TiSnAg₂Te₄ in Fmm2
functional: DFT-PBEsol
remark: doubtful: the gap is so narrow that the bands may be crossed or inverted
theoretical band gap: 0.08 eV

TlI-type SnS, -1.6% axial strain in the [010] direction
functional: SCAN
onset of strong absorption (10 per μm): 1.382 eV
reflectance at 589 nm: 51.14 %
refractive index at 589 nm: 5.282
extinction coefficient at 589 nm: 1.943
refractive index at 193 nm: 1.266
extinction coefficient at 193 nm: 2.160
observed: unstrained SnS (orthorhombic): refractive index 3.6 (single crystal, infrared, extrapolated to zero wavelength, excluding lattice and free-carrier parts, infrared reflection)

C₁₄H₄S₁₂ in P1̄, +1% axial strain in the [010] direction
functional: DFT (LDA)
theoretical smallest direct gap: 1.034 eV

CrAu3 in Pm-3m, spins parallel
functional: DFT (LDA)
magnetic moment: 1.10 μB/atom